DFT results

A Ga atom (neighbours O at 1.77, 1.78 and 1.80 Å; nearest metal Zn at 3.19 Å; 2.34 Å from the defect) at an O vacancy (charge +1; the missing O was bonded to 3 Ga and 1 Zn; nearest metals Ga at 1.7 Å, Ga at 1.9 Å, Ga at 2.3 Å, Zn at 2.4 Å and Ga at 3.1 Å) in amorphous Ga-Zn oxide (Ga:Zn = 1:2) was studied in LAK on r2SCAN geometries (remark: not checked against measurements; a learned potential made the glass; the isotropic part lacks core polarization; this form is never the stable one in HSE06), where its Ga-69 isotropic HFCC equals -29.0 MHz, its smallest-magnitude principal value of the ⁶⁹Ga hyperfine tensor equals -24.6 MHz, its principal value of A(⁶⁹Ga) with the second-largest magnitude equals -30.6 MHz and its ⁶⁹Ga hyperfine principal value (largest in magnitude) equals -31.9 MHz. Within LAK on r2SCAN geometries, a Ga atom (neighbours O at 1.83, 1.85 and 1.94 Å; nearest metal Zn at 2.84 Å; 1.85 Å from the defect) with the most spin in its sphere at an O vacancy (charge +1; the missing O was bonded to 2 Ga and 1 Zn; nearest metals Ga at 1.9 Å, Zn at 2.5 Å, Zn at 2.9 Å, Ga at 3.2 Å and Ga at 3.5 Å) in amorphous Ga-Zn mixed oxide with a molar Ga-to-Zn ratio of 2:1 (remark: not checked against measurements; a learned potential made the glass; the isotropic part lacks core polarization; this form is never the stable one in HSE06) is found to have a Ga-69 isotropic HFCC of 2819 MHz, a smallest-magnitude principal value of the ⁶⁹Ga hyperfine tensor of 2747 MHz, a principal value of A(⁶⁹Ga) with the second-largest magnitude of 2748 MHz and a ⁶⁹Ga hyperfine principal value (largest in magnitude) of 2961 MHz. A Ga atom (neighbours O at 1.81, 1.84, 1.86 and 1.86 Å; nearest metal Ga at 2.99 Å; 4.68 Å from the defect) at an O vacancy holding one H (charge 0; as H on metal; the missing O was bonded to 3 Ga; nearest metals Ga at 2.0 Å, Ga at 2.0 Å, Ga at 2.1 Å, Ga at 3.2 Å and Ga at 3.4 Å) in amorphous Ga-Zn mixed oxide with a molar Ga-to-Zn ratio of 5:1 was studied in r2SCAN (remark: not checked against measurements; a learned potential made the glass; it may ionize in a larger cell; this method's Ga and In couplings were 30 to 70% too small in two measured radicals; the isotropic part lacks core polarization; this form is never the stable one in HSE06), where its Ga-69 isotropic HFCC equals 213 MHz, its smallest-magnitude principal value of the ⁶⁹Ga hyperfine tensor equals 209 MHz, its principal value of A(⁶⁹Ga) with the second-largest magnitude equals 209 MHz and its ⁶⁹Ga hyperfine principal value (largest in magnitude) equals 219 MHz.